Q: What does DFT-HSE06 give for CsNd$_{2}$CuSe$_{3}$S (Cmcm, orthorhombic) (remark: 4f levels left out)?
A: The calculated minimum direct energy gap is 1.64 eV and the bandgap calculated with spin–orbit coupling (SOC) is 1.54 eV.